Simulation summary

r2SCAN+SOC run on CsNaTlBr3 (cesium sodium thallium bromide) [P21/m] finished: spin-orbit-induced spin splitting in the valence band = 0.00 meV, valence-band spin-splitting coefficient α = 0.00 eV Å, conduction-band spin splitting Δc = 0.00 meV, spin-splitting parameter α of the conduction band = 0.00 eV Å
r2SCAN+SOC run on Mg5SSe4 [Immm] finished: spin-orbit-induced spin splitting in the valence band = 0.00 meV, valence-band spin-splitting coefficient α = 0.00 eV Å, conduction-band spin splitting Δc = 0.00 meV, spin-splitting parameter α of the conduction band = 0.00 eV Å
r2SCAN+SOC run on NaIn2F7 (sodium indium fluoride) [Cmmm] finished: spin-orbit-induced spin splitting in the valence band = 0.00 meV, valence-band spin-splitting coefficient α = 0.00 eV Å, conduction-band spin splitting Δc = 0.00 meV, spin-splitting parameter α of the conduction band = 0.00 eV Å
r2SCAN+SOC run on CaPb2P2 [P63/mmc] finished: spin-orbit-induced spin splitting in the valence band = 0.00 meV, valence-band spin-splitting coefficient α = 0.00 eV Å, conduction-band spin splitting Δc = 0.00 meV, spin-splitting parameter α of the conduction band = 0.00 eV Å
r2SCAN+SOC run on BaSrHf2O6 [I-42m] finished: spin-orbit-induced spin splitting in the valence band = 0.00 meV, ΔSO (conduction band) = 0.27 eV, conduction-band spin splitting Δc = 0.00 meV, spin-splitting parameter α of the conduction band = 0.06 eV Å
r2SCAN+SOC run on CsAgF2 (cesium silver fluoride) [Cmcm] finished: spin-orbit-induced spin splitting in the valence band = 0.00 meV, valence-band spin-splitting coefficient α = 0.00 eV Å, conduction-band spin splitting Δc = 0.00 meV, spin-splitting parameter α of the conduction band = 0.00 eV Å
r2SCAN+SOC run on KIn3O2F6 [P-3m1] finished: spin-orbit-induced spin splitting in the valence band = 0.00 meV, valence-band spin-splitting coefficient α = 0.00 eV Å, conduction-band spin splitting Δc = 0.00 meV, spin-splitting parameter α of the conduction band = 0.00 eV Å
r2SCAN+SOC run on BaCuGaF6 (barium copper gallium fluoride) [C2] finished: spin-orbit-induced spin splitting in the valence band = 0.00 meV, conduction-band spin splitting Δc = 0.00 meV
r2SCAN+SOC run on Na2BeGeAs2 [P3m1] finished: spin-orbit-induced spin splitting in the valence band = 0.00 meV, conduction-band spin splitting Δc = 0.00 meV, spin-splitting parameter α of the conduction band = 0.06 eV Å
r2SCAN+SOC run on KMgBi intermetallic [P4/nmm] finished: spin-orbit-induced spin splitting in the valence band = 0.00 meV, valence-band spin-splitting coefficient α = 0.00 eV Å, conduction-band spin splitting Δc = 0.00 meV, spin-splitting parameter α of the conduction band = 0.00 eV Å
r2SCAN+SOC run on O13Pb4Sb3Tl [R3m] finished: spin-orbit-induced spin splitting in the valence band = 1 meV, conduction-band spin splitting Δc = 0.00 meV, spin-splitting parameter α of the conduction band = 0.06 eV Å
r2SCAN+SOC run on AgC4N3 [Ima2] finished: spin-orbit-induced spin splitting in the valence band = 7 meV, conduction-band spin splitting Δc = 0.00 meV